With r2SCAN+U, we obtain for Cu1 H1 Li1 O5 S1 in P21/m a field gradient Vzz (S) of 3.18 ×10²¹ V/m², a field gradient's asymmetry (S) of 0.33, a quadrupole coupling size (S) of 5.34 MHz and a highest NQR line (S) of 2.72 MHz. With r2SCAN meta-GGA, we obtain for Ba3 Bi1 Zn3 in P63/m a field gradient Vzz (Ba) of 12.6 ×10²¹ V/m², a field gradient's asymmetry (Ba) of 0.79, a quadrupole coupling size (Ba) of 71.9 MHz, a highest NQR line (Ba) of 39.5 MHz, a field gradient Vzz (Bi) of -39.3 ×10²¹ V/m² and a field gradient's asymmetry (Bi) of 0.00. Calculations on As12 Os4 Pr1 in Im-3 with r2SCAN meta-GGA yield a field gradient Vzz (Pr) of 0.00 ×10²¹ V/m², a field gradient Vzz (As) of -14.8 ×10²¹ V/m², a field gradient's asymmetry (As) of 0.48, a quadrupole coupling size (As) of 111 MHz and a highest NQR line (As) of 57.8 MHz. With r2SCAN+rVV10, we obtain for AuI in P42/ncm a field gradient Vzz (I) of -58.6 ×10²¹ V/m², a field gradient's asymmetry (I) of 0.74, a quadrupole coupling size (I) of 975 MHz and a highest NQR line (I) of 269 MHz.